Computed values

EV93 run on SrScP, (100)-cut slab, slab thickness of about 10 Å, indexed in the ordered cell, Sc atoms nearest the surface replaced with Zr finished: workfunction = 3.03 eV
GGA-PBEsol run on FeCoPt4Ni4 in P4mm finished: average DOS within approximately ±0.2 eV of the Fermi level = 1.230 states/eV per atom, spin polarization around the Fermi energy = -48.59 %, modulus of rigidity (Hill average) = 105.4 GPa, Young's modulus (Voigt–Reuss–Hill average) = 276.8 GPa, single-crystal elastic constant C11 = 425.2 GPa, single-crystal elastic constant C12 = 137.0 GPa
r²SCAN run on MgAg2Cu, (100) film, about 10 Å thick ({110} on the underlying tetragonal axes), with Au for the outermost Ag finished: average DOS within approximately ±0.2 eV of the Fermi level = 0.324 states/eV per atom
MACE-MPA-0 (machine-learned potential) run on Mo3Co3Al2 in R32, Sn substituting for Al, 1 in 8 finished: ΔE_sub = 0.83 eV
HSE run on BaCa3Se4(110) slab in P4/mmm, film 9.2 angstroms in thickness finished: ionisation energy = 4.91 eV
r²SCAN run on Ta3Ru4Cu in Pmmm, neutral Cu vacancy, 32-atom cell finished: average displacement of first-nearest-neighbor atoms away from the defect site = -0.011 Å, maximum host-atom displacement Δr_max = 0.020 Å
DFT-LDA run on HfTaTi2Se8 in C2/m, two-dimensional (2D) nanosheet, 2 monolayers finished: workfunction = 5.44 eV
rMS-RPBEl run on Ag2Cu3Al8 in Cmmm, neutral Al vacancy (11-fold site), 26-atom cell finished: average DOS within approximately ±0.4 eV of the Fermi level = 0.272 states/eV per atom
HSE run on Cs2LiCrI6 in P-3m1 finished: calculated largest gap near EF = 1.885 eV, calculated occupied-unoccupied gap = 1.885 eV, maximum local spin moment = 3.303 μB
WC run on Zr4N3 in P-1, Mo-for-Zr substitution (5-fold site), substituted fraction x = 1/16 finished: average DOS within approximately ±0.4 eV of the Fermi level = 0.422 states/eV per atom
MACE-MPA-0 (machine-learned potential) run on Hf2TiGe2 in C2/m finished: B0 = 136 GPa
MACE-MPA-0+D3(BJ) (machine-learned potential) run on BaSr3O4 in Pm-3m, As-for-O substitution (next to 6 Sr), substituted fraction x = 1/16 finished: ΔE_sub = 5.50 eV
HSE run on wakefieldite (YVO4), Dy-for-Y substitution, substituted fraction x = 1/6 finished: calculated occupied-unoccupied gap = 4.306 eV, total spin moment ms of the cell = 5 μB, maximum local spin moment = 4.944 μB
GGA-PBEsol run on VNi3Se4 in P-43m, neutral N interstitial defect, 32-atom simulation cell finished: average DOS within approximately ±0.4 eV of the Fermi level = 0.742 states/eV per atom
HISS run on TaB2 in I41/amd finished: calculated band gap = 0.00 eV; vs lab value: TaB2 (phase not stated): band gap 0 eV (metallic, no gap)
GGA-PBEsol run on VCrFe(100) slab in P4/nmm, film 5.7 angstroms in thickness (remark: doubtful) finished: average DOS within approximately ±0.2 eV of the Fermi level = 1.256 states/eV per atom, spin polarization around the Fermi energy = -16.96 %, maximum local spin moment = 2.353 μB